Calculated properties

With MACE-MPA-0 (machine-learned potential), we obtain for monoclinic hafnium(IV) oxide an energy per atom referenced to the P42/nmc structure of -46.70 meV/atom.

With LDA, we obtain for ZrSe2 (zirconium(IV) selenide) in P21/c, monoclinic (remark: doubtful: it includes the strain energy of another functional's geometry) an energy per atom referenced to the P42/nmc structure of -185.3 meV/atom.

With PBE+D3(BJ), we obtain for ZrS2 (zirconium disulphide) in P-3m1, trigonal an energy per atom referenced to the P42/nmc structure of -174.6 meV/atom.

Calculations on anatase (titanium(IV) oxide) with LDA yield an energy per atom referenced to the P42/nmc structure of -58.50 meV/atom.